First-principles data

DFT-HSE06 run on Ag2HgICl3 [Cm] finished: calculated minimum direct energy gap = 2.22 eV, calculated band gap with SOC = 2.04 eV, calculated minimum vertical band gap in the presence of SOC = 2.09 eV